Computed values

According to hybrid DFT (HSE06), the (0001) surface of EuOF [R-3m] (12.8 Å film) has a largest single-site spin moment (m$_{max}$) of 5.917 μ_B.
At the DFT (PBEsol) level, CuAgP$_{2}$Se$_{2}$ [Pmc2$_{1}$] shows a D(E) averaged from about 0.4 eV below to about 0.4 eV above E$_{F}$ of 0.214 states/eV per atom and an E$_{mix}$ (ref. CuPSe and AgPSe, both Pnma) of 16.58 meV atom⁻¹.
At the DFT (r2SCAN) level, a neutral I interstitial in LiAg3I4 [I-42m] (32-atom cell, from the pure elements) (remark: doubtful) shows a formation enthalpy of 1.09 eV.
At the r²SCAN+rVV10 level, the (001) Rb$_{2}$CdF$_{4}$ surface [I4/mmm] (thickness t = 6.9 Å) shows an E$_{vac}$ − E$_{CBM}$ of 1.23 eV.